Simulation summary

Calculations on a surface O atom (bonded to 5 Mg; 2.1 Å below the adsorbate-free surface's top heavy atom) beside reacted F2 (split into 2 × F (on Mg)) on bare MgO(100) surface (θ = 0.71 nm⁻²) with r2SCAN+rVV10 (remark: other products may be lower) yield a distance from O to its nearest bonded Mg neighbour of 2.05 Å and a largest bond length d(O–Mg) of 2.09 Å.